Computed values

- isolated slab with 6 metal-atom layers built from bulk ferroelectric Pca21 HfO2 in the (010) orientation, polar axis ∥ c, double-sided H2O adsorption at 3 per 26 Å² per face: LDA on r2SCAN+rVV10 geometries (remark: not checked against measurements; some molecules are loosely bound and turn easily; sensitive to the arrangement of H) absolute difference in E_vac between the top and bottom surfaces 0.04 eV
- a free-standing (110) film of 8 cation layers cut from monoclinic (P21/c) ZrO2, with 1 HF taken up on each face per 39 Å² cell: r2SCAN on r2SCAN+rVV10 geometries (remark: not checked against measurements; sensitive to the arrangement of H) absolute difference in E_vac between the top and bottom surfaces 0.00 eV
- m-Hf0.5Zr0.5O2 (100) slab in vacuum (P21/c, 6 cation layers), Hf/Zr alternating plane by plane, after adsorption of 1 H2O per side per 27 Å² cell: r2SCAN+rVV10 (remark: not checked against measurements; sensitive to the arrangement of H) absolute difference in E_vac between the top and bottom surfaces 0.01 eV, ionisation energy change ΔIE from the bare film (bulk band-edge reference, two-face average) -0.92 eV